We ran rev-vdW-DF2 on W_Ta in ε-TaN(10-11) (N termination, site depth 0.6 Å) and found that its h_W above the clean-surface top atomic plane is -0.64 angstrom, its off-site displacement of W is 0.09 angstrom, its W–N NN distance is 1.95 angstrom, its W–Ta NN distance is 2.82 angstrom, its Bader charge of the tungsten atom is 1.17 e and its largest atomic displacement in the host lattice is 0.06 angstrom.